First-principles data

Within PBEsol, Pd3Pt5Au4 (P-1) is found to have a shear modulus of 52 GPa and a Young's modulus of 145 GPa.
Within r2SCAN+rVV10, tetragonal Zn2AsCl (I-42d) is found to have a shear modulus of 14 GPa and a Young's modulus of 37 GPa.
Within r²SCAN, orthorhombic TaVNi (Cmcm) is found to have a shear modulus of 92 GPa and a Young's modulus of 242 GPa.
orthorhombic ReIrPt (Pnma) was studied in r2SCAN+rVV10, where its shear modulus equals 144 GPa and its Young's modulus equals 379 GPa.
tetragonal RuPd (P4/nmm) was studied in r²SCAN, where its shear modulus equals 117 GPa and its Young's modulus equals 300 GPa.
monoclinic Li2SnO3 was studied in r²SCAN, where its shear modulus equals 58 GPa and its Young's modulus equals 146 GPa.
orthorhombic CsBiO2 (Pbcm) was studied in r2SCAN+rVV10, where its shear modulus equals 11 GPa and its Young's modulus equals 28 GPa.
trigonal TiVMo (P3m1) was studied in r²SCAN, where its shear modulus equals 60 GPa and its Young's modulus equals 161 GPa.
Within r2SCAN+rVV10, Ti5Fe2Ru8Sn2Si3 (C2/m) is found to have a shear modulus of 139 GPa and a Young's modulus of 352 GPa.
orthorhombic LiCd2InSe2S2 (Pmc21) was studied in r2SCAN+rVV10, where its shear modulus equals 15 GPa and its Young's modulus equals 40 GPa.
orthorhombic YCo (Pnma) was studied in r²SCAN, where its shear modulus equals 28 GPa and its Young's modulus equals 73 GPa.
MgZn2N2 (P-3m1) was studied in PBEsol, where its shear modulus equals 64 GPa and its Young's modulus equals 167 GPa.
Within r²SCAN, rhombohedral Y6WO12 (R-3) is found to have a shear modulus of 73 GPa and a Young's modulus of 190 GPa.
cubic Ru2HfGa (Fm-3m) was studied in r²SCAN, where its shear modulus equals 85 GPa and its Young's modulus equals 224 GPa.
tetragonal Cu2MoO4 (P4/nbm) was studied in r²SCAN, where its shear modulus equals 17 GPa and its Young's modulus equals 48 GPa.
chopinite Mg3(PO4)2 (P21/c) was studied in r²SCAN, where its shear modulus equals 60 GPa and its Young's modulus equals 149 GPa.
cubic Sr4Pb4FeAl3V4O24 (P-43m) was studied in r²SCAN, where its shear modulus equals 93 GPa and its Young's modulus equals 238 GPa.
Within r²SCAN, anti-Ruddlesden-Popper Sr4P2O (I4/mmm) is found to have a shear modulus of 37 GPa and a Young's modulus of 90 GPa.
BaAl2Ge2 (Pnma) was studied in r²SCAN, where its shear modulus equals 39 GPa and its Young's modulus equals 95 GPa.
defect chalcopyrite HgAl2S4 was studied in r2SCAN+rVV10, where its shear modulus equals 23 GPa and its Young's modulus equals 60 GPa.
Within r²SCAN, monoclinic ordered In0.5Al0.5F2 (C2/c) is found to have a shear modulus of 21 GPa and a Young's modulus of 55 GPa.
tetragonal Ba3HfO5 (P4/mmm) was studied in r²SCAN, where its shear modulus equals 56 GPa and its Young's modulus equals 142 GPa.
monoclinic YC7 (C2/m) was studied in r2SCAN+D4, where its shear modulus equals 95 GPa and its Young's modulus equals 236 GPa.
hexagonal Pt4Ag3Au5 (P-62m) was studied in PBEsol, where its shear modulus equals 48 GPa and its Young's modulus equals 133 GPa.